DFT results

| Compound | Symmetry | System | Functional | Remark | Result |
|---|---|---|---|---|---|
| ordered Hf0.5Zr0.25Ti0.25O2 | P-4m2, No. 115 | - | GLLB-SC | - | calculated band gap 4.22 eV |
| ReMnPt4Ga2 | R-3m | - | WC | - | density of states within about 0.2 eV of the Fermi level 0.796 states/eV per atom; spin polarisation near the Fermi level -6.06 %; largest spin moment on one atom 3.507 μB |
| SnSe2 | - | free-standing 2D crystal | DFT (PBEsol) | - | ionization potential 5.97 eV |
| ordered In0.25Ga0.375Al0.375N | Pm, No. 6 | -1% biaxial strain in the (001) plane | DFT (PBEsol) | - | mean electron effective mass 0.19 electron masses |
| ordered PbHf0.5Ti0.5O3 | Pmm2, No. 25 | +1% biaxial strain in the (100) plane | DFT (PBEsol) | - | energy relative to the unstrained cell 1.613 meV/atom; mean in-plane stress, positive in tension 2.160 GPa |
| W3ZrSSe7 | P3m1 | - | PBE+D3(BJ) | - | volume 20.5 Å³ per atom |
| MgEu | Pm-3m, No. 221 | -3% uniaxial strain along [001] | DFT (PBE) | - | volume 31.7 Å³ per atom |
| Ni5CoSi2Ge | Amm2, No. 38 | on the lattice of Pd5CoSi2Ge | DFT (PBEsol) | - | mean distance to the nearest neighbour 2.377 Å; mean distance from the Ni site to its first shell of neighbours 2.693 Å |
| Ga4N3F3 | C2 | - | PET-MAD-S 1.6 (machine-learned potential) | without LO-TO splitting | highest zone-center phonon frequency 779 cm⁻¹ |
| InAlO3 | Pm-3m | on the lattice of YAlO3 | PW91 | - | density of states within about 0.2 eV of the Fermi level 0.266 states/eV per atom |
| RbAgO | P4/nmm, No. 129 | - | DFT (PBEsol) | - | density 4.659 g/cm³; mean distance to the nearest neighbour 2.212 Å; lattice constant a 4.647 Å; lattice constant c 6.910 Å; mean distance from the Ag site to its first shell of neighbours 1.975 Å |
| AlGaPAs | Pmc21 | +2.4% shear strain between [001] and [010] | LAK | doubtful | mean electron effective mass 0.27 electron masses |
| In4NPAs2 | Cm, No. 8 | +1.6% biaxial strain in the (001) plane | PET-OMAD-S (machine-learned potential) | - | energy relative to the unstrained cell 3.717 meV/atom; mean in-plane stress, positive in tension 1.561 GPa |
| NbWCN | Pmn2_1, No. 31 | - | DFT-LDA | - | density of states within about 0.2 eV of the Fermi level 0.133 states/eV per atom |
| LiSbSe2 | - | free-standing 2D crystal | DFT (PBEsol) | - | lattice constant a 3.978 Å; mean distance to the nearest neighbour 2.663 Å; height between the outermost atoms 8.699 Å; shortest distance from Se to its first shell of neighbours 2.509 Å; longest distance from Se to its first shell of neighbours 2.945 Å |
| BiAsSTe2 | R3m, No. 160 | - | r2SCAN+D3(BJ) | - | density 6.785 g/cm³; mean distance to the nearest neighbour 2.882 Å; lattice constant a 4.072 Å; lattice constant c 58.40 Å; mean distance from the As site to its 6 nearest neighbours 2.754 Å |
| CaBi2SnO6 | R-3 | +1.5% biaxial strain in the (0001) plane | DFT (PBE) | - | volume 16.0 Å³ per atom |
| ordered AlIn0.5Ga0.5O3 | R3, No. 146 | +1% biaxial strain in the (0001) plane | DFT (PBE) | - | strain normal to the (0001) plane -0.621 % |
| Fe3Ni2 | C2/m, No. 12 | -0.75% uniaxial strain along [001] | PET-OMat-S (machine-learned potential) | - | energy relative to the unstrained cell 0.585 meV/atom; uniaxial stress, positive in tension -2.282 GPa |
| SrFe2P4O14 | P-1 | spins ferromagnetic | PBE+U | - | largest spin moment on one atom 4.450 μB |
| Li3Te4VO12 | P1, No. 1 | - | DFT (PBEsol) | doubtful: it includes the strain energy of another functional's geometry | formation energy -1.54 eV per atom |
| ordered Ga0.875Al0.125P | P3m1, No. 156 | - | DFT (PBEsol) | - | volume 20.1 Å³ per atom |
| TiRu2Al | P4/mmm | +2% uniaxial strain along [001] | DFT (PBE) | - | volume 14.3 Å³ per atom |
| AgNaHI | P4mm | - | HSE06@PBE | - | calculated smallest direct gap 2.294 eV |